DFT results

With r2SCAN+SOC, we obtain for InZn₂La₂ [No. 127] a formation enthalpy of -0.5 eV/atom. Calculations on the Pt_Ru defect in RuVNb₄ [No. 123] (1 in 4) with PBEsol+DMFT yield a largest persistent d-electron local moment in the paramagnet of 0.307 μB and a largest instantaneous d-electron local moment of 1.879 μB.